Computed values

Formula  System  Theory  Remark  Shortest edge of the pseudocubic cell [Å]  Middle edge of the pseudocubic cell [Å]  Longest edge of the pseudocubic cell [Å]
antipolar orthorhombic (Pbca) Hf0.5Zr0.5O2 with Mg on 6.25% of the cation sites and W on 6.25% of the cation sites  stress-free, one quasi-random Hf14Zr14Mg2W2O64 cell  DFT (PBEsol)  not checked against measurements  4.988  5.048  5.212
charge-compensated Lu-doped tetragonal HfO₂ (P42/nmc) with Lu on 6.25% of cation sites and vacancies on 1.56% of O sites  clamped to the polar phase's (111) plane at 0% biaxial strain, in its own lowest orientation, one quasi-random Hf30Lu2O63 cell  r2SCAN+rVV10  not checked against measurements  5.064  5.073  5.159